First-principles data

Calculations on C2H6 on Ir(111) with detailed balance with unit sticking on optB88-vdW//rev-vdW-DF2 (remark: the same calculation in rev-vdW-DF2 missed its lab check on binding energies) yield a log10(k_des/s⁻¹) at 200 °C of 11.0, a log10(k_des/s⁻¹) at 300 °C of 11.5 and a log10(k_des/s⁻¹) at 400 °C of 11.8.

With BEEF-vdW on rev-vdW-DF2 geometries, we obtain for an ordered monolayer of the phosphonic acid C11H26NO3P (R-PO(OH)2 → RPO3H* + H*, R = 11-aminoundecyl, H* on a surface anion) on adsorbate-free monoclinic HfO2(-111) surface (coverage 4.58 molecules nm⁻², 2 per surface cell) (remark: this kind of calculation missed its lab check; such changes were mostly too negative; a proton has passed between the heads, so the equation gives their average form) a surface-dipole contribution to the work function change on coating (vacuum-level step, no band bending) of -1.73 eV.

With RPBE//rev-vdW-DF2, we obtain for the reaction SiH2OC(CH3)(CHC(CH3)(O))* → acac* + SiH2* on Si-terminated PtSi(011) (axes b < a < c) (acac: acetylacetonate) (remark: a much lower path may exist) a barrier height from the adsorbed reactant to the transition state of 1.05 eV.

With r2SCAN meta-GGA, we obtain for a Zn atom (bonded to 3 O; to 4 O without the defect; 1.48 Å from the defect) at an O vacancy (charge 0; the missing O was bonded to 3 In and 1 Zn; nearest metals Zn at 1.5 Å, In at 2.0 Å, In at 2.4 Å, In at 2.7 Å and In at 3.4 Å) in a-In–Ga–Zn–O with cation ratio In:Ga:Zn = 3:1:2 (remark: such values missed their lab check; a learned potential made the glass; includes a lasting rearrangement of the glass; the sign means little, as η is near 1) a ⁶⁷Zn NQCC (C_Q) of 4.7 MHz and an electric field gradient asymmetry parameter of 0.94.

Calculations on the aqueous conversion of [BiF4(H2O)]⁻ (distorted square pyramidal, singlet) to [BiF4]⁻ (seesaw, singlet) (balanced with H2O(l)) with ωB97M-V/SMD//B3LYP-D4 with no outer waters (remark: not checked against measurements) yield a standard Gibbs energy change at 25 °C of -6.3 kJ/mol.

Calculations on the Rh2Si (100) surface (Pnma) (outer planes as cut: Si/Rh/Rh/Rh at depths of 0.0/0.3/1.1/1.3 Å, axes: 5.5 × 3.9 × 7.4 Å) with optB88-vdW//rev-vdW-DF2 (remark: not checked against measurements) yield a surface energy per unit area of 2.37 J m-2.

With HSE06 on r2SCAN+rVV10 geometries, we obtain for antipolar orthorhombic Hf0.5Zr0.5O2 (Pbca) with 6.25 cat.% Y, 3.12 cat.% Ce and charge-compensating oxygen vacancies (1.56% of O sites) (0 GPa, Zr15Hf14Y2CeO63 quasirandom supercell, single configuration) (remark: not checked against measurements) a ΔE_HOMO relative to the polar Pca2_1 phase, aligned at the anions of -0.09 eV and a ΔEC relative to the polar Pca21 phase (aligned at the anions) of -0.05 eV.

With r2SCAN-D4/SMD//B3LYP-D4, we obtain for Al–O bond cleavage in AlF2(H2O)-OAl(OH)2(H2O) (a cluster model of Al2O3) by HCl in aqueous solution (reactants plus 3 explicit H2O, preformed etchant complex conc. 1 M, incoming group attaches to the metal first) (remark: this method missed its lab check; the metal has fewer neighbors than in many solids, so may react far more easily than its film; the metal may hold too few waters; ωB97M-V's barriers on metals are below measured ones; forms with a further bridge, which can be much lower, were left out) a ΔG‡ at 25 °C (maximum rise in G from the reactants or any prior minimum) of 48.3 kJ/mol and a per-bond log10 TST rate (rate in s⁻¹) for 1 M preassociated etchant at T = 25 °C of 4.3.

Calculations on wurtzite-type AlN with calcium substituted on 16.7% and zirconium on 16.7% of the cation sites ((0001) film, +2% biaxial strain, one Al32Ca8Zr8N48 SQS) with r2SCAN+rVV10 yield an average Born effective charge of Al perpendicular to the c axis of 2.65 e, an average Born effective charge of Al, ∥ c of 2.77 e, an average Born effective charge of Ca perpendicular to the c axis of 2.14 e, an average Born effective charge of Ca, ∥ c of 2.26 e, an average Born effective charge of Zr perpendicular to the c axis of 3.76 e and an average Born effective charge of Zr, ∥ c of 4.15 e.

Calculations on a Ga atom (bonded to 4 O; 3.39 Å from the defect) at an O vacancy (charge +2; the missing O was bonded to 1 In and 2 Zn; nearest metals In at 2.3 Å, Zn at 2.5 Å, Zn at 2.8 Å, Ga at 3.2 Å and Ga at 3.4 Å) in amorphous InGaZnO4 of low density (4.75 g/cm³) with LAK on r2SCAN geometries (remark: such values missed their lab check; a learned potential made the glass) yield a ⁷¹Ga quadrupole coupling constant (C_Q) of 24.8 MHz.

Calculations on the reaction SiH4* + Br* → SiH3* + HBr* on the Mo(110) surface with RPBE//rev-vdW-DF2 (remark: not checked against measurements) yield a surface reaction energy ΔE, each adsorbate in its own cell of 2.12 eV.

With transition-state theory on rev-vdW-DF2//r2SCAN+rVV10, we obtain for the reaction AsH3(g) → AsH2* + H* (dissociative adsorption; AsH2 goes to the Si atom and H to the C atom) at the two atoms of one dimer (bare Si and bare C) on adsorbate-free Si(001)-(2×1) (surface cell area 2.36 nm²) (remark: r2SCAN+rVV10 missed its lab check on barriers) a log10(k/s⁻¹) from the adsorbed state at 800 °C of 10.3 and a log10(k/s⁻¹) from the adsorbed state at 1000 °C of 10.7.

Calculations on the gas-phase reaction PtCp2 + H2O → PtCp(OH) + CpH with PBE0-D3(BJ) yield an absolute wavenumber of the transition state's imaginary normal mode of 1174 cm⁻¹, a d(O-H) of the breaking bond in the transition state of 1.252 Å, a d(Pt-C) of the breaking bond in the transition state of 3.061 Å, an internuclear distance of the partially formed C-H bond in the activated complex of 1.359 Å and an internuclear distance of the partially formed Pt-O bond in the activated complex of 2.050 Å.

With DD-RSH-CAM, we obtain for the Li_i defect in cubic Sc2O3 (remark: a lower state may be missing; the carriers may be the host's own; this method missed its lab check on levels) a ZPL position for hole capture by a center of charge 0 of 6.44 eV, a reorganization energy for hole capture by the q = 0 defect of 1.33 eV, a mean phonon energy ħω for hole capture at q = 0 of 63 meV, a lower bound on the Huang–Rhys factor S for hole capture in charge state 0 of 21.2, a classical NMP hole-capture barrier (initial charge state 0) of 4.93 eV and an Eem (radiative h⁺ capture, initial charge 0) of 5.12 eV.

Calculations on the Σ3 (110)/(114)[1-10] asymmetric tilt grain boundary in diamond-cubic C with r2SCAN meta-GGA (remark: not checked against measurements; may depend on the cell's size) yield an excess energy of the grain boundary per unit area of 2.578 J m-2 and a GB excess volume per unit area of 0.18 Å.

With CCSD(T)//ωB97X-D3(BJ), we obtain for the gas-phase dissociation NOI → NO + I (remark: not checked against measurements) a bond dissociation energy (BDE) at 0 K of 0.60 eV.